Relaxed structures from a DFT study of these cases:
- atomic S on the Si-terminated C49-TiSi2(021) surface; axes a < c < b, 1.2 S atoms/nm²
- subsurface interstitial S under the Si-terminated C49-TiSi2(021) surface; axes a < c < b, 1.2 S atoms/nm²
- inward diffusion of S at the Si-terminated C49-TiSi2(021) surface; axes a < c < b, 1.2 S atoms/nm²
- outward diffusion of S at the Si-terminated C49-TiSi2(021) surface; axes a < c < b, 1.2 S atoms/nm²
- the transition state for diffusion of S into the Si-terminated C49-TiSi2(021) surface; axes a < c < b, 1.2 S atoms/nm²

They can include metastable forms, forms that only their symmetry keeps from distorting, and reference structures, such as a clean host or a free molecule. Many lattices were held, and may come from another functional. Learned potentials proposed many of the starting structures, and made any amorphous part.

A slab (1 S, 48 Si and 24 Ti atoms), relaxed in rev-vdW-DF2 with the first 24 atoms held:
73
Lattice="9.3262 0 0 -3.2944 8.7249 0 0 0 25.3" pbc="T T F"
Si 5.663 0.383 5.5
Si 7.674 3.291 5.5
Si 0.358 6.2 5.5
Si 3.088 2.163 5.871
Si 5.099 5.072 5.871
Si -2.217 7.98 5.871
Ti 8.273 0.728 6.526
Ti 0.958 3.636 6.526
Ti 2.968 6.545 6.526
Ti 5.544 2.615 6.798
Ti -1.771 5.523 6.798
Ti 0.239 8.431 6.798
Si 1.403 1.179 7.454
Si 3.414 4.087 7.454
Si 5.425 6.996 7.454
Si 6.144 0.051 7.824
Si 8.154 2.959 7.824
Si 0.839 5.868 7.824
Si 4.296 1.328 8.66
Si 6.307 4.237 8.66
Si -1.009 7.145 8.66
Si 9.037 0.2 9.031
Si 1.721 3.109 9.031
Si 3.732 6.017 9.031
Ti 6.914 1.668 9.701
Ti -0.401 4.576 9.702
Ti 1.609 7.483 9.702
Ti 2.174 0.644 10.007
Ti 4.185 3.554 10.007
Ti 6.197 6.464 10.007
Si 0.047 2.115 10.632
Si 2.059 5.024 10.632
Si 4.07 7.934 10.632
Si 4.777 0.992 10.986
Si 6.791 3.906 10.986
Si -0.528 6.812 10.989
Si 2.946 2.257 11.863
Si 4.961 5.172 11.863
Si -2.353 8.074 11.873
Si 7.673 1.143 12.23
Si 0.358 4.052 12.226
Si 2.368 6.959 12.226
Ti 5.553 2.608 12.833
Ti -1.759 5.517 12.852
Ti 0.249 8.422 12.852
Ti 0.81 1.582 13.137
Ti 2.824 4.495 13.138
Ti 4.838 7.408 13.137
Si 5.997 0.149 13.822
Si 8.01 3.062 13.822
Si 0.697 5.966 13.818
Si 3.488 1.896 14.191
Si 5.489 4.792 14.191
Si -1.816 7.703 14.217
Si 8.953 0.258 15.037
Si 1.609 3.165 15
Si 3.639 6.102 15
Si 6.261 2.119 15.417
Si -1.019 5.01 15.493
Si 0.985 7.909 15.493
Ti 2.167 0.699 15.984
Ti 4.119 3.6 15.976
Ti 6.143 6.451 15.984
Ti -0.596 2.485 16.316
Ti 1.497 5.413 16.277
Ti 3.496 8.405 16.316
Si 4.633 1.096 16.976
Si 6.642 4.004 16.976
Si -0.58 6.848 17.074
Si 1.82 2.988 17.32
Si 3.879 5.967 17.32
Si -3.142 8.62 17.404
S 7.836 1.03 18.17

A slab (1 S, 48 Si and 24 Ti atoms), relaxed in rev-vdW-DF2 with the first 24 atoms held:
73
Lattice="9.3262 0 0 -3.2944 8.7249 0 0 0 25.3" pbc="T T F"
Si 5.663 0.383 5.5
Si 7.674 3.291 5.5
Si 0.358 6.2 5.5
Si 3.088 2.163 5.871
Si 5.099 5.072 5.871
Si -2.217 7.98 5.871
Ti 8.273 0.728 6.526
Ti 0.958 3.636 6.526
Ti 2.968 6.545 6.526
Ti 5.544 2.615 6.798
Ti -1.771 5.523 6.798
Ti 0.239 8.431 6.798
Si 1.403 1.179 7.454
Si 3.414 4.087 7.454
Si 5.425 6.996 7.454
Si 6.144 0.051 7.824
Si 8.154 2.959 7.824
Si 0.839 5.868 7.824
Si 4.296 1.328 8.66
Si 6.307 4.237 8.66
Si -1.009 7.145 8.66
Si 9.037 0.2 9.031
Si 1.721 3.109 9.031
Si 3.732 6.017 9.031
Ti 6.914 1.664 9.711
Ti -0.394 4.572 9.72
Ti 1.616 7.48 9.692
Ti 2.174 0.649 10.003
Ti 4.186 3.555 10.019
Ti 6.196 6.463 10
Si 0.048 2.108 10.64
Si 2.074 5.025 10.639
Si 4.069 7.925 10.632
Si 4.756 0.969 10.983
Si 6.774 3.907 10.984
Si -0.509 6.83 10.968
Si 2.936 2.236 11.897
Si 5.021 5.173 11.919
Si -2.34 8.079 11.868
Si 7.66 1.145 12.235
Si 0.359 4.027 12.247
Si 2.358 6.968 12.234
Ti 5.511 2.573 12.793
Ti -1.715 5.54 12.754
Ti 0.221 8.408 12.841
Ti 4.819 7.428 13.122
Ti 0.789 1.563 13.198
Ti 2.831 4.512 13.159
Si 5.981 0.17 13.849
Si 7.959 3.07 13.783
Si 0.689 5.958 13.808
Si 3.455 1.771 14.278
Si -1.83 7.681 14.271
S 4.759 3.889 14.607
Si 6.071 5.715 14.687
Si 3.614 6.178 15.039
Si 8.953 0.199 15.116
Si 1.668 3.138 15.096
Si 0.981 7.889 15.493
Si -1.079 5.036 15.563
Si 6.276 2.067 15.659
Ti 2.118 0.64 16.092
Ti -0.595 2.551 16.179
Ti 1.463 5.414 16.245
Ti 3.471 8.352 16.321
Ti 4.018 3.459 16.798
Ti 6.177 6.612 16.976
Si 4.673 0.962 17.111
Si -0.509 6.849 17.135
Si 6.773 3.919 17.224
Si 3.702 5.984 17.448
Si 9.136 0.367 17.467
Si 1.591 2.951 17.451

A slab (1 S, 48 Si and 24 Ti atoms), relaxed in rev-vdW-DF2 with the first 24 atoms held:
73
Lattice="9.3262 0 0 -3.2944 8.7249 0 0 0 25.3" pbc="T T F"
Si 5.663 0.383 5.5
Si 7.674 3.291 5.5
Si 0.358 6.2 5.5
Si 3.088 2.163 5.871
Si 5.099 5.072 5.871
Si -2.217 7.98 5.871
Ti 8.273 0.728 6.526
Ti 0.958 3.636 6.526
Ti 2.968 6.545 6.526
Ti 5.544 2.615 6.798
Ti -1.771 5.523 6.798
Ti 0.239 8.431 6.798
Si 1.403 1.179 7.454
Si 3.414 4.087 7.454
Si 5.425 6.996 7.454
Si 6.144 0.051 7.824
Si 8.154 2.959 7.824
Si 0.839 5.868 7.824
Si 4.296 1.328 8.66
Si 6.307 4.237 8.66
Si -1.009 7.145 8.66
Si 9.037 0.2 9.031
Si 1.721 3.109 9.031
Si 3.732 6.017 9.031
Ti 6.916 1.666 9.708
Ti -0.413 4.575 9.694
Ti 1.606 7.495 9.694
Ti 2.185 0.653 10.016
Ti 4.184 3.555 10.033
Ti 6.193 6.451 10.016
Si 0.056 2.113 10.634
Si 2.048 5.032 10.583
Si 4.074 7.926 10.634
Si 4.767 1.005 10.983
Si 6.775 3.91 10.983
Si -0.521 6.807 10.985
Si -2.343 8.068 11.863
Si 2.98 2.216 11.957
Si 5.012 5.154 11.957
Si 7.679 1.138 12.229
Si 0.327 4.052 12.204
Si 2.357 6.987 12.204
Ti -1.762 5.514 12.837
Ti 0.251 8.425 12.837
Ti 5.561 2.602 12.892
Ti 0.827 1.571 13.149
Ti 2.713 4.571 13.057
Ti 4.855 7.397 13.148
Si 6.057 0.089 13.825
Si 8.086 3.028 13.824
Si 0.683 5.975 13.799
Si -1.818 7.704 14.207
Si 3.937 1.396 14.635
S 4.108 3.607 14.559
Si 6.115 4.55 14.635
Si 8.983 0.237 15.03
Si 1.722 3.053 15.043
Si 3.783 6.036 15.042
Si 6.393 2.027 15.591
Si -0.888 4.997 15.555
Si 1.044 7.79 15.556
Ti 2.138 0.589 16.11
Ti 6.236 6.517 16.11
Ti -0.485 2.483 16.249
Ti 1.549 5.376 16.243
Ti 3.538 8.3 16.249
Ti 4.14 3.583 16.943
Si 4.742 0.985 17.092
Si 6.783 3.941 17.09
Si -0.55 6.828 17.133
Si 9.17 0.109 17.377
Si 1.729 2.984 17.425
Si 3.851 6.052 17.422

A slab (1 S, 48 Si and 24 Ti atoms), relaxed in rev-vdW-DF2 with the first 24 atoms held:
73
Lattice="9.3262 0 0 -3.2944 8.7249 0 0 0 25.3" pbc="T T F"
Si 5.663 0.383 5.5
Si 7.674 3.291 5.5
Si 0.358 6.2 5.5
Si 3.088 2.163 5.871
Si 5.099 5.072 5.871
Si -2.217 7.98 5.871
Ti 8.273 0.728 6.526
Ti 0.958 3.636 6.526
Ti 2.968 6.545 6.526
Ti 5.544 2.615 6.798
Ti -1.771 5.523 6.798
Ti 0.239 8.431 6.798
Si 1.403 1.179 7.454
Si 3.414 4.087 7.454
Si 5.425 6.996 7.454
Si 6.144 0.051 7.824
Si 8.154 2.959 7.824
Si 0.839 5.868 7.824
Si 4.296 1.328 8.66
Si 6.307 4.237 8.66
Si -1.009 7.145 8.66
Si 9.037 0.2 9.031
Si 1.721 3.109 9.031
Si 3.732 6.017 9.031
Ti 6.921 1.667 9.704
Ti -0.4 4.575 9.697
Ti 1.614 7.478 9.707
Ti 2.178 0.65 10.012
Ti 4.184 3.551 10.012
Ti 6.189 6.465 10.012
Si 0.052 2.117 10.633
Si 2.062 5.021 10.637
Si 4.069 7.933 10.638
Si 4.785 0.991 10.98
Si 6.779 3.912 10.975
Si -0.538 6.816 10.976
Si 2.969 2.251 11.891
Si 4.944 5.157 11.883
Si -2.355 8.091 11.877
Si 7.682 1.141 12.223
Si 0.338 4.073 12.203
Si 2.374 6.953 12.231
Ti 5.572 2.618 12.831
Ti -1.793 5.534 12.818
Ti 0.248 8.409 12.826
Ti 0.835 1.645 13.169
Ti 2.779 4.462 13.195
Ti 4.833 7.396 13.153
Si 5.999 0.156 13.833
Si 8.005 3.085 13.766
Si 0.668 5.977 13.774
Si 3.657 1.766 14.216
Si 5.503 4.79 14.221
Si -1.802 7.695 14.206
Si 8.952 0.263 14.976
Si 3.649 6.064 15.039
S 1.722 3.076 15.167
Si -1.052 5.03 15.423
Si 6.344 2.133 15.456
Si 0.996 7.904 15.508
Ti 2.161 0.684 15.946
Ti 4.138 3.524 15.985
Ti 6.172 6.505 16.038
Ti -0.488 2.552 16.156
Ti 1.452 5.395 16.155
Ti 3.546 8.302 16.249
Si 6.759 3.995 17.013
Si -0.62 6.814 17.007
Si 4.862 1.041 17.081
Si 9.233 0.215 17.29
Si 3.914 5.905 17.416
Si 3.01 1.961 18.074
Si 2.504 4.213 18.184

A slab (1 S, 48 Si and 24 Ti atoms), relaxed in rev-vdW-DF2 with the first 24 atoms held:
73
Lattice="9.3262 0 0 -3.2944 8.7249 0 0 0 25.3" pbc="T T F"
Si 5.663 0.383 5.5
Si 7.674 3.291 5.5
Si 0.358 6.2 5.5
Si 3.088 2.163 5.871
Si 5.099 5.072 5.871
Si -2.217 7.98 5.871
Ti 8.273 0.728 6.526
Ti 0.958 3.636 6.526
Ti 2.968 6.545 6.526
Ti 5.544 2.615 6.798
Ti -1.771 5.523 6.798
Ti 0.239 8.431 6.798
Si 1.403 1.179 7.454
Si 3.414 4.087 7.454
Si 5.425 6.996 7.454
Si 6.144 0.051 7.824
Si 8.154 2.959 7.824
Si 0.839 5.868 7.824
Si 4.296 1.328 8.66
Si 6.307 4.237 8.66
Si -1.009 7.145 8.66
Si 9.037 0.2 9.031
Si 1.721 3.109 9.031
Si 3.732 6.017 9.031
Ti -0.424 4.584 9.718
Ti 6.9 1.682 9.751
Ti 6.314 6.481 9.825
Ti 1.624 7.49 9.774
Ti 4.182 3.465 9.88
Ti 2.142 0.642 10.036
Si 0.005 2.138 10.686
Si 1.955 5.05 10.68
Si 4.067 7.933 10.727
Si 4.72 1.017 11.05
Si 6.753 4.007 11.007
Si -0.556 6.852 11.031
Si 2.813 2.211 11.949
S 4.134 4.415 11.944
Si 5.276 6.157 11.91
Si -2.434 8.117 11.955
Si 7.582 1.248 12.315
Si 0.238 4.092 12.299
Si 2.286 7.015 12.4
Ti 5.471 2.721 12.928
Ti -1.837 5.608 12.948
Ti 0.131 8.485 12.944
Ti 0.7 1.64 13.263
Ti 2.474 4.521 13.456
Ti 4.688 7.727 13.543
Si 5.821 0.261 13.95
Si 7.907 3.15 13.948
Si 0.531 6.075 13.968
Si 3.362 1.952 14.337
Si -1.934 7.811 14.374
Si 5.515 4.904 14.453
Si 1.472 3.154 15.227
Si 3.557 6.144 15.161
Si 8.918 0.436 15.276
Si 6.176 2.209 15.592
Si -1.165 5.111 15.647
Si 0.874 7.996 15.636
Ti 4.004 3.681 16.149
Ti 2.045 0.759 16.204
Ti 6.027 6.649 16.256
Ti 1.358 5.488 16.406
Ti 3.388 8.445 16.393
Ti -0.694 2.649 16.469
Si 4.585 1.174 17.15
Si 6.519 4.066 17.166
Si -0.713 6.959 17.192
Si 1.723 3.102 17.531
Si 3.699 6.049 17.494
Si 9.043 0.251 17.578

A slab (1 S, 48 Si and 24 Ti atoms), relaxed in rev-vdW-DF2 with the first 24 atoms held:
73
Lattice="9.3262 0 0 -3.2944 8.7249 0 0 0 25.3" pbc="T T F"
Si 5.663 0.383 5.5
Si 7.674 3.291 5.5
Si 0.358 6.2 5.5
Si 3.088 2.163 5.871
Si 5.099 5.072 5.871
Si -2.217 7.98 5.871
Ti 8.273 0.728 6.526
Ti 0.958 3.636 6.526
Ti 2.968 6.545 6.526
Ti 5.544 2.615 6.798
Ti -1.771 5.523 6.798
Ti 0.239 8.431 6.798
Si 1.403 1.179 7.454
Si 3.414 4.087 7.454
Si 5.425 6.996 7.454
Si 6.144 0.051 7.824
Si 8.154 2.959 7.824
Si 0.839 5.868 7.824
Si 4.296 1.328 8.66
Si 6.307 4.237 8.66
Si -1.009 7.145 8.66
Si 9.037 0.2 9.031
Si 1.721 3.109 9.031
Si 3.732 6.017 9.031
Ti 6.905 1.676 9.703
Ti -0.404 4.577 9.708
Ti 1.6 7.49 9.709
Ti 2.174 0.646 10.01
Ti 4.185 3.555 10.012
Ti 6.196 6.46 10.007
Si 0.036 2.105 10.622
Si 2.05 5.038 10.638
Si 4.072 7.949 10.616
Si 4.761 0.999 11
Si 6.787 3.918 10.998
Si -0.548 6.822 10.971
Si 2.941 2.275 11.871
Si 4.952 5.169 11.869
Si -2.357 8.07 11.866
Si 7.652 1.146 12.221
Si 0.35 4.002 12.178
Si 2.407 7 12.175
Ti 5.548 2.621 12.862
Ti -1.716 5.52 12.89
Ti 0.246 8.388 12.879
Ti 0.808 1.573 13.126
Ti 2.785 4.535 13.126
Ti 4.834 7.406 13.123
Si 5.969 0.164 13.826
Si 8.022 3.073 13.809
S 0.66 5.98 13.808
Si 3.47 1.877 14.203
Si 5.504 4.828 14.204
Si -1.868 7.729 14.228
Si 8.921 0.249 15.012
Si 1.604 3.169 14.982
Si 3.688 6.105 14.993
Si 6.275 2.109 15.464
Si 0.962 8.06 15.616
Si 7.582 4.58 15.895
Ti 2.08 0.736 16.046
Ti 4.082 3.583 15.989
Ti 1.5 5.484 16.06
Ti 6.099 6.573 16.052
Ti -0.507 2.436 16.22
Ti 3.447 8.34 16.245
Si -0.713 6.668 16.852
Si 4.73 1.187 17.115
Si 1.854 3.123 17.337
Si 3.834 5.903 17.316
Si 9.036 0.129 17.41
Si -0.144 4.403 17.872
Si -1.654 8.071 18.416

A slab (1 S, 48 Si and 24 Ti atoms), relaxed in rev-vdW-DF2 with the first 24 atoms held:
73
Lattice="9.3262 0 0 -3.2944 8.7249 0 0 0 25.3" pbc="T T F"
Si 5.663 0.383 5.5
Si 7.674 3.291 5.5
Si 0.358 6.2 5.5
Si 3.088 2.163 5.871
Si 5.099 5.072 5.871
Si -2.217 7.98 5.871
Ti 8.273 0.728 6.526
Ti 0.958 3.636 6.526
Ti 2.968 6.545 6.526
Ti 5.544 2.615 6.798
Ti -1.771 5.523 6.798
Ti 0.239 8.431 6.798
Si 1.403 1.179 7.454
Si 3.414 4.087 7.454
Si 5.425 6.996 7.454
Si 6.144 0.051 7.824
Si 8.154 2.959 7.824
Si 0.839 5.868 7.824
Si 4.296 1.328 8.66
Si 6.307 4.237 8.66
Si -1.009 7.145 8.66
Si 9.037 0.2 9.031
Si 1.721 3.109 9.031
Si 3.732 6.017 9.031
Ti 6.915 1.665 9.71
Ti -0.399 4.578 9.704
Ti 1.609 7.482 9.719
Ti 2.173 0.649 10.012
Ti 4.183 3.554 10.015
Ti 6.192 6.464 10.01
Si 0.051 2.112 10.613
Si 2.062 5.026 10.628
Si 4.063 7.933 10.628
Si 4.762 0.989 10.997
Si 6.784 3.91 10.984
Si -0.53 6.826 10.996
Si 2.941 2.258 11.873
Si 4.958 5.177 11.874
Si -2.371 8.087 11.856
Si 7.686 1.153 12.197
Si 0.364 4.034 12.185
Si 2.362 6.967 12.233
Ti 5.536 2.622 12.833
Ti -1.763 5.518 12.846
Ti 0.24 8.424 12.904
Ti 0.803 1.591 13.159
Ti 2.825 4.494 13.162
Ti 4.823 7.415 13.168
Si 0.679 5.893 13.736
Si 6.044 0.19 13.761
Si 8.019 3.065 13.807
Si 3.441 1.96 14.227
Si 5.492 4.809 14.214
Si -1.916 7.722 14.186
Si 1.579 3.206 15.041
Si 3.661 6.08 15.049
Si 8.892 0.286 15.057
Si 6.281 2.121 15.272
Si -0.989 5.01 15.386
S 1.025 7.916 15.392
Ti 2.1 0.65 16.011
Ti 4.141 3.633 16.05
Ti 6.13 6.509 16.052
Ti 1.449 5.521 16.234
Ti -0.585 2.523 16.287
Ti 3.367 8.371 16.273
Si 6.716 4.163 17.035
Si -0.872 6.704 17.157
Si 1.85 3.011 17.342
Si 9.169 0.099 17.375
Si 3.84 5.955 17.385
Si 5.874 1.97 17.566
Si 0.854 8.502 17.589

A slab (1 S, 48 Si and 24 Ti atoms), relaxed in rev-vdW-DF2 with the first 24 atoms held:
73
Lattice="9.3262 0 0 -3.2944 8.7249 0 0 0 25.3" pbc="T T F"
Si 5.663 0.383 5.5
Si 7.674 3.291 5.5
Si 0.358 6.2 5.5
Si 3.088 2.163 5.871
Si 5.099 5.072 5.871
Si -2.217 7.98 5.871
Ti 8.273 0.728 6.526
Ti 0.958 3.636 6.526
Ti 2.968 6.545 6.526
Ti 5.544 2.615 6.798
Ti -1.771 5.523 6.798
Ti 0.239 8.431 6.798
Si 1.403 1.179 7.454
Si 3.414 4.087 7.454
Si 5.425 6.996 7.454
Si 6.144 0.051 7.824
Si 8.154 2.959 7.824
Si 0.839 5.868 7.824
Si 4.296 1.328 8.66
Si 6.307 4.237 8.66
Si -1.009 7.145 8.66
Si 9.037 0.2 9.031
Si 1.721 3.109 9.031
Si 3.732 6.017 9.031
Ti 6.914 1.666 9.711
Ti -0.396 4.571 9.719
Ti 1.614 7.481 9.692
Ti 2.177 0.648 10.003
Ti 4.186 3.554 10.02
Ti 6.196 6.463 9.999
Si 0.049 2.107 10.639
Si 2.072 5.023 10.636
Si 4.068 7.925 10.629
Si 4.761 0.973 10.984
Si 6.774 3.909 10.986
Si -0.51 6.824 10.971
Si 2.942 2.229 11.902
Si 5.021 5.171 11.918
Si -2.334 8.079 11.865
Si 7.663 1.149 12.234
Si 0.35 4.024 12.245
Si 2.356 6.964 12.225
Ti 5.515 2.585 12.807
Ti -1.727 5.54 12.768
Ti 0.234 8.408 12.84
Ti 2.824 4.5 13.145
Ti 4.825 7.431 13.105
Ti 0.792 1.56 13.201
Si 5.991 0.168 13.842
Si 7.96 3.068 13.789
Si 0.683 5.947 13.803
Si 3.483 1.77 14.291
Si -1.8 7.684 14.256
S 4.762 3.933 14.611
Si 6.06 5.778 14.741
Si 3.563 6.19 14.953
Si 8.978 0.166 15.123
Si 1.682 3.12 15.094
Si 1 7.87 15.483
Si 6.29 2.041 15.643
Si -1.08 5.021 15.576
Ti 2.141 0.621 16.098
Ti -0.582 2.526 16.171
Ti 1.485 5.394 16.231
Ti 3.498 8.317 16.314
Ti 4.039 3.394 16.786
Si 4.711 0.926 17.113
Ti 6.245 6.584 17.067
Si -0.473 6.831 17.135
Si 6.792 3.876 17.233
Si 1.604 2.928 17.447
Si 3.732 5.95 17.386
Si 9.16 0.348 17.474

A slab (1 S, 48 Si and 24 Ti atoms), relaxed in rev-vdW-DF2 with the first 24 atoms held:
73
Lattice="9.3262 0 0 -3.2944 8.7249 0 0 0 25.3" pbc="T T F"
Si 5.663 0.383 5.5
Si 7.674 3.291 5.5
Si 0.358 6.2 5.5
Si 3.088 2.163 5.871
Si 5.099 5.072 5.871
Si -2.217 7.98 5.871
Ti 8.273 0.728 6.526
Ti 0.958 3.636 6.526
Ti 2.968 6.545 6.526
Ti 5.544 2.615 6.798
Ti -1.771 5.523 6.798
Ti 0.239 8.431 6.798
Si 1.403 1.179 7.454
Si 3.414 4.087 7.454
Si 5.425 6.996 7.454
Si 6.144 0.051 7.824
Si 8.154 2.959 7.824
Si 0.839 5.868 7.824
Si 4.296 1.328 8.66
Si 6.307 4.237 8.66
Si -1.009 7.145 8.66
Si 9.037 0.2 9.031
Si 1.721 3.109 9.031
Si 3.732 6.017 9.031
Ti 6.806 1.613 9.737
Ti -0.388 4.697 9.737
Ti 1.627 7.472 9.751
Ti 2.3 0.559 9.908
Ti 4.184 3.543 10.068
Ti 6.206 6.467 10.067
Si -0.343 2.386 10.248
Si 2.072 5.004 10.709
Si 4.093 7.928 10.709
Si 6.769 3.917 11.035
Si 4.754 0.961 11.071
Si -0.503 6.846 11.071
S 0.996 1.461 11.499
Si 4.959 5.169 11.963
Si 3.075 2.243 12.08
Si -2.295 7.965 12.079
Si 2.369 6.96 12.314
Si 7.61 1.118 12.375
Si 0.359 4.119 12.376
Ti 5.566 2.611 12.966
Ti -1.76 5.505 12.966
Ti 0.254 8.421 12.997
Ti 2.833 4.505 13.264
Ti 4.83 7.393 13.264
Ti 0.811 1.589 13.695
Si 8.004 3.064 13.912
Si 5.988 0.142 13.954
Si 0.7 5.983 13.954
Si 5.507 4.79 14.337
Si 3.526 1.863 14.429
Si -1.781 7.679 14.428
Si 3.656 6.07 15.144
Si 8.91 0.152 15.259
Si 1.724 3.245 15.259
Si 6.296 2.08 15.618
Si -1.005 5.009 15.617
Si 0.955 7.937 15.658
Ti 4.181 3.606 16.192
Ti 6.147 6.45 16.193
Ti 2.108 0.694 16.25
Ti -0.506 2.501 16.379
Ti 1.478 5.475 16.439
Ti 3.444 8.317 16.439
Si 4.693 1.075 17.197
Si 6.738 3.94 17.153
Si -0.632 6.863 17.196
Si 3.844 5.94 17.474
Si 9.121 0.084 17.565
Si 1.862 3.074 17.565

A slab (1 S, 48 Si and 24 Ti atoms), relaxed in rev-vdW-DF2 with the first 24 atoms held:
73
Lattice="9.3262 0 0 -3.2944 8.7249 0 0 0 25.3" pbc="T T F"
Si 5.663 0.383 5.5
Si 7.674 3.291 5.5
Si 0.358 6.2 5.5
Si 3.088 2.163 5.871
Si 5.099 5.072 5.871
Si -2.217 7.98 5.871
Ti 8.273 0.728 6.526
Ti 0.958 3.636 6.526
Ti 2.968 6.545 6.526
Ti 5.544 2.615 6.798
Ti -1.771 5.523 6.798
Ti 0.239 8.431 6.798
Si 1.403 1.179 7.454
Si 3.414 4.087 7.454
Si 5.425 6.996 7.454
Si 6.144 0.051 7.824
Si 8.154 2.959 7.824
Si 0.839 5.868 7.824
Si 4.296 1.328 8.66
Si 6.307 4.237 8.66
Si -1.009 7.145 8.66
Si 9.037 0.2 9.031
Si 1.721 3.109 9.031
Si 3.732 6.017 9.031
Ti 6.916 1.67 9.661
Ti -0.394 4.579 9.695
Ti 1.604 7.474 9.689
Ti 2.179 0.656 10.043
Ti 4.201 3.563 9.989
Ti 6.197 6.467 10.043
Si 0.078 2.164 10.64
Si 2.062 5.019 10.635
Si 4.032 7.854 10.597
Si 4.731 1.008 10.973
Si 6.808 3.911 11.004
Si -0.44 6.756 10.999
Si 3.046 2.329 11.892
Si 4.969 5.101 11.894
Si 7.13 1.101 12.007
Si -2.201 7.976 11.965
Si 0.326 4.108 12.247
Si 2.273 6.958 12.239
Ti 5.552 2.644 12.93
Ti -1.781 5.557 12.895
Ti 0.21 8.454 12.892
S 8.862 0.455 12.965
Ti 2.805 4.53 13.193
Ti 4.636 7.173 13.234
Ti 1.103 1.929 13.319
Si 5.895 0.113 13.928
Si 8.038 3.14 13.886
Si 0.684 5.994 13.921
Si 3.552 1.937 14.323
Si 5.491 4.796 14.294
Si -1.569 7.569 14.48
Si 9.097 0.191 15.239
Si 1.766 3.281 15.229
Si 3.627 6.006 15.173
Si 6.358 2.092 15.522
Si -1.008 5.007 15.577
Si 0.98 7.941 15.654
Ti 2.162 0.743 16.136
Ti 6.15 6.482 16.111
Ti 4.219 3.594 16.191
Ti -0.471 2.516 16.327
Ti 3.542 8.346 16.313
Ti 1.464 5.485 16.427
Si 4.77 1.106 17.132
Si 6.741 3.935 17.118
Si -0.68 6.89 17.164
Si 1.871 3.062 17.524
Si 3.874 5.976 17.48
Si 9.201 0.138 17.568

A slab (1 S, 48 Si and 24 Ti atoms), relaxed in rev-vdW-DF2 with the first 24 atoms held:
73
Lattice="9.3262 0 0 -3.2944 8.7249 0 0 0 25.3" pbc="T T F"
Si 5.663 0.383 5.5
Si 7.674 3.291 5.5
Si 0.358 6.2 5.5
Si 3.088 2.163 5.871
Si 5.099 5.072 5.871
Si -2.217 7.98 5.871
Ti 8.273 0.728 6.526
Ti 0.958 3.636 6.526
Ti 2.968 6.545 6.526
Ti 5.544 2.615 6.798
Ti -1.771 5.523 6.798
Ti 0.239 8.431 6.798
Si 1.403 1.179 7.454
Si 3.414 4.087 7.454
Si 5.425 6.996 7.454
Si 6.144 0.051 7.824
Si 8.154 2.959 7.824
Si 0.839 5.868 7.824
Si 4.296 1.328 8.66
Si 6.307 4.237 8.66
Si -1.009 7.145 8.66
Si 9.037 0.2 9.031
Si 1.721 3.109 9.031
Si 3.732 6.017 9.031
Ti 6.915 1.658 9.711
Ti -0.384 4.577 9.722
Ti 1.621 7.469 9.695
Ti 2.165 0.65 9.999
Ti 4.191 3.56 10.014
Ti 6.191 6.46 10.009
Si 0.051 2.114 10.635
Si 4.072 7.917 10.635
Si 2.083 5.027 10.667
Si 4.74 0.943 10.965
Si 6.79 3.913 10.969
Si -0.513 6.846 10.965
Si 2.93 2.264 11.879
Si -2.361 8.078 11.874
Si 5.032 5.161 11.951
Si 7.665 1.133 12.228
Si 0.374 4.026 12.266
Si 2.375 6.998 12.268
Ti 5.51 2.545 12.679
Ti -1.693 5.55 12.736
Ti 0.191 8.423 12.847
Ti 0.792 1.575 13.174
Ti 4.812 7.414 13.183
Ti 2.872 4.526 13.264
Si 7.938 3.057 13.772
Si 0.7 5.991 13.803
Si 5.983 0.232 13.863
Si 3.364 1.826 14.235
Si -1.95 7.694 14.299
Si 6.012 5.57 14.588
S 4.948 3.607 14.65
Si 8.824 0.364 15.077
Si 1.557 3.188 15.109
Si 3.649 6.211 15.193
Si -1.094 5.081 15.416
Si 0.958 7.971 15.422
Ti 2.039 0.694 16.054
Ti -0.712 2.67 16.23
Ti 1.376 5.496 16.268
Ti 3.374 8.498 16.351
Si 6.111 2.279 16.697
Ti 3.81 3.663 16.673
Ti 6.022 6.811 16.72
Si -0.62 6.949 17.052
Si 4.369 0.846 17.289
Si 9.072 0.484 17.446
Si 6.899 4.408 17.386
Si 1.486 3.035 17.477
Si 3.619 6.111 17.546

A slab (1 S, 48 Si and 24 Ti atoms), relaxed in rev-vdW-DF2 with the first 24 atoms held:
73
Lattice="9.3262 0 0 -3.2944 8.7249 0 0 0 25.3" pbc="T T F"
Si 5.663 0.383 5.5
Si 7.674 3.291 5.5
Si 0.358 6.2 5.5
Si 3.088 2.163 5.871
Si 5.099 5.072 5.871
Si -2.217 7.98 5.871
Ti 8.273 0.728 6.526
Ti 0.958 3.636 6.526
Ti 2.968 6.545 6.526
Ti 5.544 2.615 6.798
Ti -1.771 5.523 6.798
Ti 0.239 8.431 6.798
Si 1.403 1.179 7.454
Si 3.414 4.087 7.454
Si 5.425 6.996 7.454
Si 6.144 0.051 7.824
Si 8.154 2.959 7.824
Si 0.839 5.868 7.824
Si 4.296 1.328 8.66
Si 6.307 4.237 8.66
Si -1.009 7.145 8.66
Si 9.037 0.2 9.031
Si 1.721 3.109 9.031
Si 3.732 6.017 9.031
Ti 6.913 1.671 9.701
Ti -0.405 4.575 9.704
Ti 1.611 7.484 9.703
Ti 2.175 0.645 10.014
Ti 4.177 3.551 10.003
Ti 6.198 6.467 10.011
Si 0.05 2.118 10.63
Si 2.052 5.027 10.628
Si 4.071 7.938 10.634
Si 4.773 0.992 10.985
Si 6.776 3.907 10.983
Si -0.526 6.817 10.988
Si 4.932 5.171 11.846
Si 2.951 2.253 11.879
Si -2.337 8.072 11.9
Si 7.695 1.155 12.212
Si 0.355 4.063 12.216
Si 2.363 6.957 12.222
Ti 5.545 2.6 12.833
Ti -1.781 5.515 12.828
Ti 0.251 8.431 12.861
Ti 2.794 4.494 13.143
Ti 4.836 7.413 13.134
Ti 0.819 1.592 13.168
Si 6.028 0.172 13.78
Si 8.022 3.105 13.819
Si 0.658 5.993 13.859
Si 3.464 1.891 14.232
Si 5.442 4.764 14.156
Si -1.785 7.668 14.263
Si 1.618 3.201 15.033
Si 3.58 6.075 14.987
Si 9 0.253 15.053
Si 6.337 2.136 15.399
Si -1.06 5.043 15.43
Si 1.087 7.971 15.385
Ti 6.022 6.418 15.916
Ti 4.139 3.592 16.031
Ti 2.2 0.617 16.133
Ti 3.536 8.362 16.237
Ti -0.532 2.523 16.264
Ti 1.437 5.493 16.319
Si 4.849 1.159 17.015
Si 6.71 4.014 17.029
Si 1.839 3.038 17.348
Si 3.826 5.949 17.311
Si 9.163 0.14 17.462
S 0.044 7.425 17.632
Si -2.058 7.018 18.009
